NbZr₃O [Pm3̄m], S-on-O substitution (S_O), 1 out of 8; r²SCAN+SOC; DOS within ~0.4 eV of E_F: 0.751 states/eV per atom
SnTe2 [Pa-3]; HSE (remark: doubtful: the average over energy may be far from the value at the Fermi level itself, and can even change the other way); DOS within ~0.4 eV of E_F: 0.290 states/eV per atom
ZrHfCS [P6₃mc], Br-on-S substitution (Br_S), 1 out of 8; r²SCAN+SOC; DOS within ~0.4 eV of E_F: 0.248 states/eV per atom
Co3NiP4 [Pm], neutral P vacancy (next to 5 Co and 1 Ni), 32-atom cell; HSE; DOS within ~0.4 eV of E_F: 0.302 states/eV per atom
Mg2Mo3O8 [P63mc]; r²SCAN (remark: doubtful: the cell's symmetry or starting geometry may have kept it from a lower structure); DOS within ~0.4 eV of E_F: 0.037 states/eV per atom
Ga₂Ti₅N₃ [R3̄m], Sn-on-Ti substitution (Sn_Ti) (site 3 of 3), doped with 5% tin; HSE; DOS within ~0.4 eV of E_F: 0.310 states/eV per atom
hexagonal WC [P6̄m2], La-on-W substitution (La_W), 1 out of 18; r²SCAN (remark: doubtful: the average over energy may be far from the value at the Fermi level itself, and can even change the other way); DOS within ~0.4 eV of E_F: 0.281 states/eV per atom
Y2ScGa9 [P4/mmm]; HSE; DOS within ~0.4 eV of E_F: 0.330 states/eV per atom
PtZrHfTe₆ [P3m1], neutral Te vacancy (V_Te) (site 5 of 6), cell size N_atoms = 36; MS-PBEl; DOS within ~0.4 eV of E_F: 0.318 states/eV per atom
γ′-Co₃Ta, W-on-Ta substitution (W_Ta), 1 out of 8; SG4; DOS within ~0.4 eV of E_F: 1.026 states/eV per atom
Hf₈C₂N₃ [C2/m], neutral Hf vacancy (V_Hf) (next to 2 C and 2 N), cell size N_atoms = 26; r²SCAN+SOC; DOS within ~0.4 eV of E_F: 0.437 states/eV per atom
Rh₂YCeP₂ [Pc]; SOGGA; DOS within ~0.4 eV of E_F: 1.488 states/eV per atom
Ta15Nb [Cmmm]; r²SCAN; DOS within ~0.4 eV of E_F: 1.302 states/eV per atom
Sn₂GeTe₄ [P1̄]; r²SCAN+rVV10; DOS within ~0.4 eV of E_F: 0.367 states/eV per atom
Pd₅Hf₃ [P4/mmm], Ni-on-Pd substitution (Ni_Pd) (site 2 of 3), 1 out of 20; r²SCAN+rVV10; DOS within ~0.4 eV of E_F: 0.495 states/eV per atom
Pt₃TiS₃Se₅ [Cm], Bi-on-Se substitution (Bi_Se) (site 5 of 5), 1 out of 10; rVV10 (remark: doubtful: it relaxed to a cell whose proportions differ from the given one's by over 8%); DOS within ~0.4 eV of E_F: 0.335 states/eV per atom
Sc₂SbBi [Pbcm], Se-on-Bi substitution (Se_Bi), 1 out of 8; optPBE-vdW; DOS within ~0.4 eV of E_F: 0.340 states/eV per atom
Ni3Si [P63/mmc], Pt substituting for Ni, 1 in 18; SOGGA11; DOS within ~0.4 eV of E_F: 0.820 states/eV per atom
Ca2ZrSnP2N2 [P2/m]; HSE; DOS within ~0.4 eV of E_F: 0.062 states/eV per atom
SnAl₃V₁₂ [Pmmm], neutral vanadium vacancy (Vac_V) (site 1 of 5), cell size N_atoms = 32; BEEF-vdW; DOS within ~0.4 eV of E_F: 1.275 states/eV per atom
Rh₅VSc₂B₂ [P4/mbm], Zr-on-vanadium substitution (Zr_V), 1 out of 4; r²SCAN; DOS within ~0.4 eV of E_F: 0.375 states/eV per atom; spin polarization near E_F: 31.68 %; maximum local spin moment: 1.579 μB
AgSn2Bi [P21/m], Sb substituting for Sn, 1 in 12; v2-sregTM; DOS within ~0.4 eV of E_F: 0.454 states/eV per atom
Co₂HfB₂ [I4/mmm], Rh-on-Co substitution (Rh_Co), doped with 25% rhodium; HSE; DOS within ~0.4 eV of E_F: 0.234 states/eV per atom
Ti₃Se₂S₃Te [P1]; HSE06+D3(BJ); DOS within ~0.4 eV of E_F: 0.140 states/eV per atom
cubic FeBaO₃, Ni-on-Fe substitution (Ni_Fe), 1 out of 7; r²SCAN (remark: doubtful: the cells may differ in a second way, such as a distortion that only some of them made, so their differences needn't come from the stated change); DOS within ~0.4 eV of E_F: 0.127 states/eV per atom; spin polarization near E_F: 53.25 %; maximum local spin moment: 3.060 μB
Al₆Cu₂Co₂RhPdHf₆ [P6̄]; DFT-LDA (remark: doubtful: the average over energy may be far from the value at the Fermi level itself, and can even change the other way); DOS within ~0.4 eV of E_F: 0.415 states/eV per atom
Cu₄AgPtNi₂ [Pmm2]; DFT-LDA; DOS within ~0.4 eV of E_F: 0.832 states/eV per atom
WHfSi [Pnma], Nb-on-Hf substitution (Nb_Hf), 1 out of 8; GGA-PBEsol; DOS within ~0.4 eV of E_F: 0.438 states/eV per atom
GaIr₆Ru [P4/mmm], Zn-on-Ga substitution (Zn_Ga), 1 out of 4; GGA-PBEsol; DOS within ~0.4 eV of E_F: 0.718 states/eV per atom
B2 RuTi [Pm3̄m], Mn-on-Ti substitution (Mn_Ti), doped with 25% manganese; EV93; DOS within ~0.4 eV of E_F: 0.450 states/eV per atom; spin polarization near E_F: 42.89 %; total magnetic moment per cell: 3.34 μB; maximum local spin moment: 3.263 μB
TaTiC₂ [P4mm], Nb-on-Ta substitution (Nb_Ta) (site 1 of 3), 1 out of 12; HSE12s; DOS within ~0.4 eV of E_F: 0.216 states/eV per atom
Sc₆SiSe₃S₂ [C2/m], Bi-on-Sc substitution (Bi_Sc) (site 2 of 2), 1 out of 18; GGA-PBEsol; DOS within ~0.4 eV of E_F: 0.454 states/eV per atom